Calculated properties

Calculations on cubic strontium oxide (100)/trigonal lanthanum oxide (01-11) with r2SCAN+rVV10 yield a work of separation of 0.883 J/m², a shortest distance across of 2.37 Å and an interface dipole of -0.701 eV.

With r2SCAN+rVV10, we obtain for cubic lead sulfide (110)/cubic manganese(II) oxide (100) a work of separation of 0.713 J/m², a shortest distance across of 2.61 Å and an interface dipole of 0.0687 eV.